First-principles data

According to CHGNet 0.3.0 (machine-learned potential), La4AlGa3 (space group Cm) (under biaxial strain of +2% in the (001) plane) (remark: doubtful: it relaxed to a cell whose proportions differ from the given one's by over 8%; without LO-TO splitting) has an ω_max(Γ) of 158 1/cm.